{"compound": "perovskite SrSnO3", "system": "(110) film at -2% biaxial strain, space group Pnma", "method": "DD-PBE0 on r²SCAN+rVV10 geometries", "remark": "not checked against measurements", "calculated E_g [eV]": 4.45}
{"compound": "rutile TiO2 with 2 Y for Ti and 1 O vacancy in 8 formula units", "system": "lowest arrangement found, (101) film clamped to the lattice of SnO2, space group P1", "method": "r²SCAN+rVV10", "remark": "not checked against measurements", "calculated E_g [eV]": 2.95}
{"compound": "pyrite PtP₂", "method": "RPBE//rev-vdW-DF2", "remark": "on a k-mesh that can miss the band edges", "calculated E_g [eV]": 1.08}
{"compound": "polar Pca2₁ phase of HfO₂ with 6.25 cat.% Y and 6.25 cat.% Nb", "system": "fully relaxed Hf₂₈Y₂Nb₂O₆₄ supercell, one special quasi-random structure", "method": "hybrid DFT (HSE06)", "remark": "not checked against measurements", "calculated E_g (counting any defect levels) [eV]": 4.76}